## otherwise H-saturated 4H-SiC(000-1), reaction CH3* → CH2* + H* (decomposition of an adsorbed fragment; the group's H moves to a surface C atom that is two bonds from its site) at two neighbouring top atoms (C-CH3 and bare C), slab model with a 0.98 nm² lateral cell
ωB97M-V//r2SCAN+rVV10 with a CCSD(T) cluster correction results
remark: r2SCAN+rVV10 missed its lab check on barriers
energy barrier: 1.48 eV
reverse activation energy: 1.68 eV

## otherwise H-passivated Si(001)-2×1 surface, reaction AsH2C(CH3)3(g) → AsHC(CH3)3* + H* (dissociative adsorption) at the two atoms of one dimer (bare Ge and bare Ge), slab model with a 2.36 nm² lateral cell
r2SCAN+rVV10 results
remark: this method missed its lab check on barriers
Ea (relative to the adsorbed state): 0.61 eV
transition-state energy relative to the separated reactants: -0.63 eV
reverse activation energy: 1.52 eV

## SiO2(0001) (α-quartz) with a surface hydroxyl density of 9.7 nm⁻² in the form of geminal silanols, etch step (*O)2Si(OH)2 + HCl(g) → (*O)SiCl(OH)2 + *OH (HCl breaking the Si-O back bond), periodic surface cell, 1.44 nm² in area
HSE06-D3(BJ)//r2SCAN+rVV10 results
remark: r2SCAN+rVV10 missed its lab check on barriers
activation energy Ea, referenced to the adsorbed state: 1.75 eV
transition-state energy relative to the separated reactants: 1.50 eV
reverse activation energy: 0.50 eV
Ea,overall (largest rise from any state to a later one): 1.75 eV

## clean TiN(100), reaction [C2H3O2]* + TiCl4 → Cl* + [C2H3O2]TiCl3* at a full inhibitor layer of acetic acid (bound by AcOH → C2H3O2* + ½ H2; 5.6 per nm²), 1.78 nm² of surface per supercell
r2SCAN+rVV10 results
remark: not checked against measurements; an unconfirmed saddle; the adsorbed precursor is ionized, so this holds only at about one per cell
activation energy Ea referenced to the adsorbed state: 0.51 eV

## H-covered Si(001)-(2×1) with rebonded SB step edges, apart from the reacting sites, reaction NH3(g) → NH2* + H* (dissociative adsorption) at two neighbouring rebonded atoms at a step's foot (bare Si and bare Si), slab model with a 4.73 nm² lateral cell
HSE06-D3(BJ)//r2SCAN+rVV10 results
remark: r2SCAN+rVV10 missed its lab check on barriers
Ea (relative to the adsorbed state): 0.44 eV
transition-state energy relative to the separated reactants: -0.94 eV
reverse activation energy: 1.56 eV

## β-Si3N4(0001) surface with OH and NH densities of 6.0 and 6.0 nm⁻², respectively, reaction O-H* + Ru(cymene)(chd) → O-Ru(chd)(cymene·H)* (Ru(cymene)(chd) = (1,3-cyclohexadiene)(p-cymene)ruthenium), 1.50 nm² of surface per supercell
optB88-vdW//r2SCAN+rVV10 results
remark: r2SCAN+rVV10 missed its lab check on barriers; a lower path may exist; the saddle may be that of another motion; the slab has a lower form
activation energy Ea referenced to the adsorbed state: 1.48 eV
transition-state energy relative to the separated reactants: 0.45 eV

## hydroxylated monoclinic HfO2(001), with 7.6 bridging OH per nm², reaction O-H* + AlMe3 → O-AlMe2* + CH4 (first ligand exchange), simulation box cross-sectional area: 1.06 nm2
RPBE//r2SCAN+rVV10 results
remark: r2SCAN+rVV10 missed its lab check on barriers
forward barrier from the adsorbed state: 0.29 eV
transition-state energy relative to the separated reactants: 0.04 eV
reverse barrier from the adsorbed products: 1.75 eV

## clean Ru(0001), reaction BuCCH → C6H9* + H* (by C-H scission; BuCCH = 1-hexyne), 1.01 nm² of surface per supercell
rev-vdW-DF2//r2SCAN+rVV10 results
remark: r2SCAN+rVV10 missed its lab check on barriers
activation energy Ea referenced to the adsorbed state: 0.66 eV
transition-state energy relative to the separated reactants: -2.69 eV

## Mo(110) with 0.9×10¹⁴ O/cm² on its terrace, etch step *MoO + *O → MoO2(g) (the Mo is an adatom, and takes O from the terrace), periodic surface cell, 1.12 nm² in area
rev-vdW-DF2//r2SCAN+rVV10 results
remark: not checked against measurements; a higher saddle may lie on the way; its electronic state is in doubt; other bonds change too
reaction barrier: 0.49 eV
reverse barrier from the adsorbed products: 0.41 eV

## amorphous MoO3 with 4.1 OH per nm² (a model of molybdenum's native oxide), carrying the product of O-H* + MoO2Cl2 → O-MoO2Cl* + HCl, reaction MoO2Cl* + H2 → MoHOCl(OH)*, 1.46 nm² of surface per supercell
optB88-vdW//r2SCAN+rVV10 results
remark: not checked against measurements; one patch of a glass that a learned potential made; the precursor's own reaction is doubtful
activation energy Ea referenced to the adsorbed state: 1.57 eV
transition-state energy relative to the separated reactants: 1.50 eV
adsorbed-product state energy with respect to the isolated reactants: 0.27 eV

## bare Pt(111), reaction MoO2Cl2 → MoO2Cl* + Cl* (dissociative adsorption), 1.07 nm² cell
RPBE//r2SCAN+rVV10 results
remark: r2SCAN+rVV10 missed its lab check on barriers; a higher saddle may lie on the way; a lower path may exist; its electronic state is in doubt; the saddle covers only a later part of the step; the saddle may be that of another motion
activation energy from the start of the reaction path: 0.12 eV
transition-state energy relative to the separated reactants: 0.57 eV
reverse activation energy: 0.00 eV
Ea,overall (largest energy increase from any state to a later one): 0.58 eV

## pristine α-Al2O3(0001), ligand transfer O* + NbCl5 → O-NbCl4* + Cl*, which hands Cl to a top Al atom (originally bonded to 3 O), periodic surface cell, 1.37 nm² in area
rev-vdW-DF2//r2SCAN+rVV10 results
remark: not checked against measurements; a higher saddle may lie on the way
activation energy Ea, referenced to the adsorbed state: 0.07 eV
transition-state energy relative to the separated reactants: -2.65 eV
reverse activation energy: 0.58 eV
Ea,overall (largest rise from any state to a later one): 0.07 eV

## α-AlF3(01-12) at its fivefold site, ligand transfer F* + SiCl2(CH3)2 → Cl* + SiFCl(CH3)2, which hands Cl to a top Al atom (originally bonded to 5 F), 1.92 nm² cell
r2SCAN+rVV10 results
remark: this method missed its lab check on barriers
activation energy Ea, referenced to the adsorbed state: 0.32 eV
transition-state energy relative to the separated reactants: -0.70 eV
reverse barrier from the adsorbed products: 0.50 eV